Calculated properties

| compound | space group | method | states at the Fermi level [per eV per atom] |
|---|---|---|---|
| Ba3Sn11 | #71 | r2SCAN meta-GGA | 0.50 |
| Fe4Ge | #87 | r2SCAN meta-GGA | 0.54 |